r²SCAN+rVV10 gives indium monofluoride [P4/nmm, #129] a cell volume per atom of 18 Å3/atom.
DFT-HSE06 gives hole carriers in type-II clathrate germanium a Seebeck coefficient α for a doping density of 1e+18/cm³ at 300 K of 546 μV K⁻¹, a Seebeck coefficient α for a doping density of 1e+19/cm³ at 300 K of 350 μV K⁻¹, a Seebeck coefficient α for a doping density of 1e+20/cm³ at 300 K of 172 μV K⁻¹ and a Seebeck coefficient α for a doping density of 1e+21/cm³ at 300 K of 82 μV K⁻¹.